Simulation summary

Sr₄PbTe₅ in #87 (light: 638, lifetime: 1, gap: HSE06, bands: semilocal, shift: -0.12) was studied in HSE06, with r²SCAN's spin-orbit correction and a shift set by hand (remark: with an input set by hand), where its calculated band-gap energy (Eg) in the PV cell equals 1.67 eV.